First-principles data

| formula | space group | system | method | WF [eV] |
|---|---|---|---|---|
| trigonal TiSnSe | P3m1 | (11-20) facet, 8.4 Å thick | DFT-LDA | 4.7 |